Simulation summary

(111)-oriented CmPd3 surface [Pm-3m, no. 221], film 9.4 angstroms in thickness | hybrid DFT (HSE06) (remark: not the ground state) | electronic density of states near the Fermi level (within about 0.2 eV) 0.198 states/eV per atom | DOS spin polarization near E_F 15.47 % | maximum site-projected spin moment 6.831 μB
(111)-oriented Hf6Al2N surface [Fm-3m, no. 225], film 20.1 angstroms in thickness | hybrid DFT (HSE06) | electronic density of states near the Fermi level (within about 0.2 eV) 0.660 states/eV per atom